Calculated properties

HSE06 hybrid DFT predicts that Fe2Co7Pt3 (Cm) (-2% biaxial strain in the (001) plane) (remark: doubtful: the cells may be in different spin or electronic states, so their differences needn't come from the stated change) has a density of states N(E) averaged over approximately EF ± 0.4 eV of 0.339 states/eV per atom, a spin polarization P close to the Fermi level of -37.43 % and a largest single-site spin moment (m_max) of 3.357 Bohr magnetons. MACE-MPA-0 (machine-learned potential) gives rocksalt ScN ((001)-plane biaxial strain: +1%) an E_strained − E_unstrained of 2.964 meV per atom and an average in-plane normal stress (+ tensile, − compressive) of 4.016 GPa. DFT-LDA predicts that WTiSi2 (Pmn21, no. 31) (-3.6% (010) biaxial strain, out-of-plane dimension fixed) has a calculated electronic band gap of 0.00 eV. MACE-MPA-0 (machine-learned potential) gives K2NbRuO6 (Fm-3m, no. 225) a lowest zone-center optical phonon frequency (negative if imaginary) of 151.6 cm^-1.